DFT results

Compound	Symmetry	System	Theory	Result
CaCu2GeSe4	I-42m	-	DFT-HSE06	lattice constant a 6.179 Å; lattice constant c 10.20 Å; density 4.740 g/cm³; mean distance to the nearest neighbour 2.455 Å; shortest distance between two atoms 2.366 Å
Pt7Cu5	Pmm2, orthorhombic	neutral Cu monovacancy (next to 6 Cu and 6 Pt), supercell size: 36 atoms	r2SCAN+SOC	density of states within about 0.4 eV of the Fermi level 0.722 states/eV per atom